amorphous In-Ga oxide (In:Ga = 3:1), In atom (bonded to 7 O; 3.88 Å from the defect) at interstitial H (charge -1; as H on metal; nearest metals Ga at 1.6 Å, Ga at 2.9 Å, In at 2.9 Å, In at 3.0 Å and Ga at 3.2 Å) by r2SCAN (remark: such values missed their lab check, which had only other elements; a learned potential made the glass; usually not the lowest form at this charge) → ¹¹⁵In quadrupolar coupling constant C_Q 196 MHz, EFG asymmetry parameter η 0.20
amorphous mixed oxide of indium, gallium and zinc in the atomic proportions 3:1:1, In atom (bonded to 5 O; 2.50 Å from the defect) at an O vacancy with one H 2.8 Å away (charge -1; as H on metal; the missing O was bonded to 3 In and 1 Ga; the metals nearest to the vacant site are Ga at 1.4 Å, In at 2.0 Å, In at 2.5 Å, In at 3.6 Å and Ga at 3.9 Å) by HSE06 on r²SCAN geometries (remark: such values missed their lab check, which had only other elements; a learned potential made the glass; metals trap two of the electrons, and in HSE06 such forms are almost never as stable as charge +1) → ¹¹⁵In quadrupolar coupling constant C_Q -225 MHz
amorphous InGaZnO4 (cooled at 270 K/ps), In atom (bonded to 5 O; 3.80 Å from the defect) at an O vacancy with one H 2.3 Å away (charge -1; as H on metal; the missing O was bonded to 2 In and 2 Zn; the metals nearest to the vacant site are Zn at 1.6 Å, In at 1.8 Å, Zn at 1.9 Å, In at 2.3 Å and Ga at 3.4 Å) by r2SCAN (remark: such values missed their lab check, which had only other elements; a learned potential made the glass; it may ionize in a larger cell; metals trap two of the electrons, and in HSE06 such forms are almost never as stable as charge +1) → ¹¹⁵In quadrupolar coupling constant C_Q 315 MHz, EFG asymmetry parameter η 0.41
a-InGaO (In:Ga = 2:1), In atom (bonded to 5 O at 2.08 to 2.27 Å), defect-free, quenched sample 7 by r2SCAN (remark: such values missed their lab check, which had only other elements; a learned potential made the glass) → ¹¹⁵In quadrupolar coupling constant C_Q -144 MHz, EFG asymmetry parameter η 0.22
amorphous In-Zn oxide (In:Zn = 2:1), In atom (bonded to 5 O; 3.79 Å from the defect) at interstitial H (charge -1; as a hydroxyl; nearest metals Zn at 2.5 Å, In at 2.5 Å, Zn at 2.5 Å, In at 2.9 Å and Zn at 3.1 Å) by HSE06 on r²SCAN geometries (remark: such values missed their lab check, which had only other elements; a learned potential made the glass; it may ionize in a larger cell; metals trap two of the electrons, and in HSE06 such forms are almost never as stable as charge +1) → ¹¹⁵In quadrupolar coupling constant C_Q 312 MHz
amorphous mixed oxide of indium, gallium and zinc in the atomic proportions 4:1:1, In atom (bonded to 5 O at 2.08 to 2.37 Å), defect-free, quenched sample 6 by HSE06 on r²SCAN geometries (remark: such values missed their lab check, which had only other elements; a learned potential made the glass) → ¹¹⁵In quadrupolar coupling constant C_Q -293 MHz
amorphous mixed oxide of indium, gallium and zinc in the atomic proportions 10:1:1, In atom (bonded to 5 O at 2.05 to 2.30 Å), defect-free, quenched sample 6 by HSE06 on r²SCAN geometries (remark: such values missed their lab check, which had only other elements; a learned potential made the glass) → ¹¹⁵In quadrupolar coupling constant C_Q 354 MHz
amorphous mixed oxide of indium, gallium and zinc in the atomic proportions 3:2:1, In atom (with a share of the trapped electrons; neighbours O at 2.17, 2.18, 2.18 and 2.33 Å; nearest metal Ga at 2.68 Å; 1.81 Å from the defect) at an O vacancy (charge 0; the missing O was bonded to 1 In, 2 Ga and 1 Zn; nearest metals Ga at 1.8 Å, In at 1.8 Å, Zn at 2.5 Å, Ga at 2.5 Å and Ga at 3.5 Å) by HSE06 on r²SCAN geometries (remark: such values missed their lab check, which had only other elements; a learned potential made the glass) → ¹¹⁵In quadrupolar coupling constant C_Q -235 MHz, EFG asymmetry parameter η 0.31
amorphous mixed oxide of indium, gallium and zinc in the atomic proportions 2:1:3, In atom (bonded to 4 O; to 5 O without the defect; 2.75 Å from the defect) at an O vacancy holding one H (charge +1; as H on metal; the missing O was bonded to 4 In; nearest metals In at 2.1 Å, In at 2.2 Å, In at 2.4 Å, In at 2.7 Å and Zn at 3.0 Å) by LAK on r²SCAN geometries (remark: such values missed their lab check, which had only other elements; a learned potential made the glass) → ¹¹⁵In quadrupolar coupling constant C_Q -294 MHz
a-InZnO (In:Zn = 1:1), In atom (bonded to 5 O and 1 H; to 6 O without the defect; 1.96 Å from the defect) at an O vacancy holding one H (charge +1; as H on metal; the missing O was bonded to 3 In; nearest metals In at 1.9 Å, In at 2.3 Å, In at 2.6 Å, Zn at 3.3 Å and Zn at 3.3 Å) by HSE06 on r²SCAN geometries (remark: such values missed their lab check, which had only other elements; a learned potential made the glass; includes a lasting rearrangement of the glass) → ¹¹⁵In quadrupolar coupling constant C_Q 95 MHz
a-In<sub>2</sub>O<sub>3</sub>, In atom (bonded to 5 O; 2.60 Å from the defect) at an O vacancy holding two H (charge +2; as one H on metal and a hydroxyl; the missing O was bonded to 4 In; nearest metals In at 2.0 Å, In at 2.3 Å, In at 2.4 Å, In at 2.9 Å and In at 4.0 Å) by LAK on r²SCAN geometries (remark: such values missed their lab check, which had only other elements; a learned potential made the glass) → ¹¹⁵In quadrupolar coupling constant C_Q -157 MHz
amorphous mixed oxide of indium, gallium and zinc in the atomic proportions 2:3:1, In atom (with a share of the trapped electrons; neighbours O at 2.12, 2.14, 2.16 and 2.42 Å; nearest metal Ga at 2.80 Å; 2.63 Å from the defect) at interstitial H (charge -1; as a hydroxyl; nearest metals Zn at 2.4 Å, Zn at 2.5 Å, In at 2.6 Å, Ga at 2.9 Å and Ga at 3.3 Å) by r2SCAN (remark: such values missed their lab check, which had only other elements; a learned potential made the glass; metals trap two of the electrons, and in HSE06 such forms are almost never as stable as charge +1; includes a lasting rearrangement of the glass) → ¹¹⁵In quadrupolar coupling constant C_Q -152 MHz, EFG asymmetry parameter η 0.28
amorphous mixed oxide of indium, gallium and zinc in the atomic proportions 4:2:3, In atom (bonded to 5 O; 2.95 Å from the defect) at an O vacancy holding one H (charge -1; as H on metal; the missing O was bonded to 1 In, 1 Ga and 2 Zn; nearest metals Ga at 1.7 Å, Zn at 1.9 Å, Zn at 1.9 Å, In at 2.6 Å and Ga at 3.2 Å) by LAK on r²SCAN geometries (remark: such values missed their lab check, which had only other elements; a learned potential made the glass; metals trap two of the electrons, and in HSE06 such forms are almost never as stable as charge +1) → ¹¹⁵In quadrupolar coupling constant C_Q 203 MHz
a-InGaO (In:Ga = 1:2), In atom (bonded to 5 O; 3.20 Å from the defect) at interstitial H (charge +1; as a hydroxyl; nearest metals Ga at 2.4 Å, In at 2.6 Å, Ga at 3.1 Å, Ga at 3.2 Å and In at 3.2 Å) by HSE06 on r²SCAN geometries (remark: such values missed their lab check, which had only other elements; a learned potential made the glass; includes a lasting rearrangement of the glass) → ¹¹⁵In quadrupolar coupling constant C_Q 171 MHz
a-InZnO (In:Zn = 5:1), In atom (bonded to 5 O; 3.64 Å from the defect) at an O vacancy holding one H (charge -1; as H on metal; the missing O was bonded to 3 In; nearest metals In at 1.8 Å, In at 2.1 Å, In at 2.4 Å, In at 3.4 Å and In at 3.6 Å) by LAK on r²SCAN geometries (remark: such values missed their lab check, which had only other elements; a learned potential made the glass; it may ionize in a larger cell; metals trap two of the electrons, and in HSE06 such forms are almost never as stable as charge +1; the sign means little, as η is near 1) → ¹¹⁵In quadrupolar coupling constant C_Q -150 MHz
amorphous In-Ga oxide (In:Ga = 1:1), In atom (neighbours O at 2.09, 2.12, 2.19 and 2.21 Å; H at 1.86 Å; nearest metal In at 3.33 Å; 1.86 Å from the defect) at an O vacancy holding one H (charge -1; as H on metal; the missing O was bonded to 4 In; nearest metals In at 2.0 Å, In at 2.1 Å, In at 2.3 Å, In at 2.4 Å and In at 3.8 Å) by LAK on r²SCAN geometries (remark: such values missed their lab check, which had only other elements; a learned potential made the glass; it may ionize in a larger cell; metals trap two of the electrons, and in HSE06 such forms are almost never as stable as charge +1) → ¹¹⁵In quadrupolar coupling constant C_Q 182 MHz, EFG asymmetry parameter η 0.37